Computed values

Rh (space group Fm-3m), solute Ru on the (111) surface, unreconstructed, with the B step (close-packed, with a triangular microfacet), on the vicinal (332) surface with terraces 12.3 Å wide, one Ru per 8.0 Å of step, with Ru attached to the step as an adatom | RPBE on rescaled PBEsol geometries (remark: relaxed with another moment than this method's) | Ru magnetic moment: 1.5 Bohr magnetons
cubic aluminium (space group Fm-3m, No. 225), substitutional ruthenium (RuAl) | r2SCAN | Ru magnetic moment: 0 Bohr magnetons | trace of the relaxation volume tensor: -8.3 Å³ | shortest Ru-Al interatomic distance: 2.76 Å